Compound	Space group	Method	Density of states within about 0.2 eV of the Fermi energy [states/eV per atom]	Spin polarization ratio near the Fermi energy [%]	Maximum local spin moment [μ_B]	Relative energy vs. the R-3m polymorph [meV per atom]
cubic PbMoF6	Fm-3m, #225	DFT-LDA	0.997	100	1.572	114.2